Simulation summary

* ThS2Br2 [#12]: r²SCAN+rVV10 χ (monolayer) 3.76 eV, vertical distance between the top and bottom atoms of a layer 4.15 Å, stacking period per layer in the parent crystal 6.57 Å, shortest interlayer contact 3.71 Å
* HgBiO2Cl [#11]: r²SCAN+rVV10 χ (monolayer) 3.66 eV, vertical distance between the top and bottom atoms of a layer 6.15 Å, stacking period per layer in the parent crystal 6.03 Å, shortest interlayer contact 3.25 Å
* C10H8Hg2N6S4 [#15]: r²SCAN+rVV10 χ (monolayer) 3.10 eV, vertical distance between the top and bottom atoms of a layer 6.58 Å, stacking period per layer in the parent crystal 6.84 Å, shortest interlayer contact 2.29 Å
* Cu2HfTe3 [P21/m]: r²SCAN+rVV10 χ (monolayer) 4.20 eV, vertical distance between the top and bottom atoms of a layer 3.78 Å, lattice strain on going from bulk to free-standing monolayer 0.0 %, stacking period per layer in the parent crystal 6.89 Å, shortest interlayer contact 3.98 Å
* RhSiTe3 [#148]: r²SCAN+rVV10 χ (monolayer) 4.24 eV, vertical distance between the top and bottom atoms of a layer 3.25 Å, lattice strain on going from bulk to free-standing monolayer -0.4 %, stacking period per layer in the parent crystal 6.70 Å, shortest interlayer contact 4.08 Å
* GaIrBa [#129]: r²SCAN+rVV10 χ (monolayer) 2.02 eV, vertical distance between the top and bottom atoms of a layer 4.96 Å, lattice strain on going from bulk to free-standing monolayer -0.7 %, stacking period per layer in the parent crystal 8.01 Å, shortest interlayer contact 4.37 Å
* LiPdI4O12 [#2]: r²SCAN+rVV10 χ (monolayer) 5.10 eV, vertical distance between the top and bottom atoms of a layer 6.93 Å, stacking period per layer in the parent crystal 8.30 Å, shortest interlayer contact 2.83 Å
* AuSO4 [Pbca]: r²SCAN+rVV10 χ (monolayer) 6.63 eV, vertical distance between the top and bottom atoms of a layer 5.47 Å, lattice strain on going from bulk to free-standing monolayer -2.2 %, stacking period per layer in the parent crystal 4.96 Å, shortest interlayer contact 2.90 Å
* HfTeS4 [#10]: r²SCAN+rVV10 χ (monolayer) 4.68 eV, vertical distance between the top and bottom atoms of a layer 2.95 Å, lattice strain on going from bulk to free-standing monolayer 0.0 %, stacking period per layer in the parent crystal 5.87 Å, shortest interlayer contact 3.63 Å
* GeSbSe [Pnna]: r²SCAN+rVV10 χ (monolayer) 3.66 eV, vertical distance between the top and bottom atoms of a layer 3.38 Å, stacking period per layer in the parent crystal 6.18 Å, shortest interlayer contact 3.70 Å
* InSbS4 [P2/m]: r²SCAN+rVV10 χ (monolayer) 5.89 eV, vertical distance between the top and bottom atoms of a layer 2.99 Å, lattice strain on going from bulk to free-standing monolayer 0.0 %, stacking period per layer in the parent crystal 5.91 Å, shortest interlayer contact 3.57 Å
* Sb3AsTe6 [#11]: r²SCAN+rVV10 χ (monolayer) 4.26 eV, vertical distance between the top and bottom atoms of a layer 11.29 Å, stacking period per layer in the parent crystal 12.17 Å, shortest interlayer contact 3.44 Å
* InAuS2 [#49]: r²SCAN+rVV10 χ (monolayer) 3.34 eV, vertical distance between the top and bottom atoms of a layer 2.79 Å, stacking period per layer in the parent crystal 4.32 Å, shortest interlayer contact 3.32 Å
* SnSiS3 [#14]: r²SCAN+rVV10 χ (monolayer) 3.47 eV, vertical distance between the top and bottom atoms of a layer 7.00 Å, stacking period per layer in the parent crystal 6.97 Å, shortest interlayer contact 3.58 Å
* Gd2PbBr2 [#164]: r²SCAN+rVV10 χ (monolayer) 3.80 eV, vertical distance between the top and bottom atoms of a layer 6.89 Å, lattice strain on going from bulk to free-standing monolayer -0.3 %, stacking period per layer in the parent crystal 9.83 Å, shortest interlayer contact 3.90 Å
* Li2PdBr6 [P-31m]: r²SCAN+rVV10 χ (monolayer) 5.90 eV, vertical distance between the top and bottom atoms of a layer 2.91 Å, lattice strain on going from bulk to free-standing monolayer 0.2 %, stacking period per layer in the parent crystal 6.25 Å, shortest interlayer contact 3.90 Å
* NpGeBr6 [#12]: r²SCAN+rVV10 χ (monolayer) 5.55 eV, vertical distance between the top and bottom atoms of a layer 3.78 Å, lattice strain on going from bulk to free-standing monolayer 0.0 %, stacking period per layer in the parent crystal 5.79 Å, shortest interlayer contact 3.90 Å